Computed values

Ca₂Na₂SeTeF₂ (P4mm, #99) / r2SCAN / V/N: 21 Å³ per atom
MnCuN (P4/nmm, #129), P = 12 GPa / PBEsol / V/N: 9 Å³ per atom